[HSE12s] Mg2PtPd3 (Cmmm, orthorhombic), (001)-plane biaxial strain: +0.75%: DOS within ~0.2 eV of E_F = 0.271 states/eV per atom, total energy per atom referenced to zero strain = 0.222 meV atom⁻¹, mean biaxial stress (tension positive) = 0.427 GPa
[r2SCAN meta-GGA] Ir4HgAl3 (P4/mmm, tetragonal), at the lattice parameters of Ir4HgGa3: DOS within ~0.2 eV of E_F = 0.354 states/eV per atom
[HSE06 hybrid DFT] Nb3VRh4 (I4/mmm, tetragonal): DOS within ~0.2 eV of E_F = 0.709 states/eV per atom
[TPSS] Zr2PdSi2 (Immm, orthorhombic) (remark: doubtful: the average over energy may be far from the value at the Fermi level itself, and can even change the other way): DOS within ~0.2 eV of E_F = 0.621 states/eV per atom
[rMS-RPBEl] NbIr2Co (Ama2, orthorhombic), at the lattice parameters of WIr2Co: DOS within ~0.2 eV of E_F = 0.524 states/eV per atom
[r2SCAN meta-GGA] Bi2S3 (R-3m), at 2 GPa: DOS within ~0.2 eV of E_F = 0.156 states/eV per atom
[DFT (PBEsol)] AuAl8 (I4/mmm, tetragonal), (100)-plane biaxial strain: -0.75%: DOS within ~0.2 eV of E_F = 0.333 states/eV per atom, total energy per atom referenced to zero strain = 1.008 meV atom⁻¹, mean biaxial stress (tension positive) = -1.412 GPa
[r2SCAN+rVV10] SbBS (R-3m, rhombohedral): DOS within ~0.2 eV of E_F = 0.132 states/eV per atom, G_Hill = 30.14 GPa, VRH Young's modulus = 76.15 GPa, elastic stiffness constant C11 = 161.6 GPa, elastic stiffness constant C12 = 50.75 GPa, elastic stiffness constant C13 = 11.88 GPa